[r²SCAN] tetragonal InGa2Se4 in P-42m, +2.4% biaxial strain parallel to (100), zero out-of-plane strain: electronic DOS in a window of about ±0.2 eV centered on the Fermi energy = 0.328 states/eV per atom
[LAK] Ir3Al in I4/mcm: electronic DOS in a window of about ±0.2 eV centered on the Fermi energy = 0.655 states/eV per atom
[r²SCAN] monoclinic RbRuS2 in C2/c, at p = 1.5 GPa (remark: doubtful: the average over energy may be far from the value at the Fermi level itself, and can even change the other way): electronic DOS in a window of about ±0.2 eV centered on the Fermi energy = 0.669 states/eV per atom
[r²SCAN] cubic TaPtSi in F-43m: electronic DOS in a window of about ±0.2 eV centered on the Fermi energy = 1.198 states/eV per atom, average electron speed at the Fermi level = 2.662 10⁵ m/s, ΔE relative to Pnma = 386.9 meV atom⁻¹
[PBEsol+SOC] trigonal Zn3PrBi2 in P-3m1, +2.4% isotropic strain within the (0001) plane: electronic DOS in a window of about ±0.2 eV centered on the Fermi energy = 1.447 states/eV per atom, maximum site-projected spin moment = 2.077 μB, maximum absolute local orbital moment = 2.144 μB
[r²SCAN] tetragonal AuHg4 in I4/m: electronic DOS in a window of about ±0.2 eV centered on the Fermi energy = 0.300 states/eV per atom, c11 = 45.90 GPa, c12 = 44.17 GPa, c13 = 19.82 GPa, c33 = 31.33 GPa, c44 = -6.56 GPa
[PBEsol+SOC] simple cubic BaBiO3: electronic DOS in a window of about ±0.2 eV centered on the Fermi energy = 0.166 states/eV per atom
[OFR2] orthorhombic PbSiGe2 in Amm2, -1.6% [100] uniaxial strain: electronic DOS in a window of about ±0.2 eV centered on the Fermi energy = 0.084 states/eV per atom
[HSE] tetragonal Pt4Cd3Al in I4/mmm: electronic DOS in a window of about ±0.2 eV centered on the Fermi energy = 0.199 states/eV per atom, VRH shear modulus G = 58.15 GPa, Young's modulus (Voigt–Reuss–Hill average) = 155.9 GPa, c11 = 214.5 GPa, c12 = 134.1 GPa, c13 = 137.0 GPa
[vdW-DF3-opt2] Sr3Ga in P4/mmm: electronic DOS in a window of about ±0.2 eV centered on the Fermi energy = 0.994 states/eV per atom
[r²SCAN+rVV10] orthorhombic TaCr2Co5 in Cmmm: electronic DOS in a window of about ±0.2 eV centered on the Fermi energy = 1.064 states/eV per atom
[v2-sregTM] orthorhombic TaNbMn2Cr2 in Imm2: electronic DOS in a window of about ±0.2 eV centered on the Fermi energy = 1.084 states/eV per atom, spin polarization around the Fermi energy = 22.45 %, maximum site-projected spin moment = 1.368 μB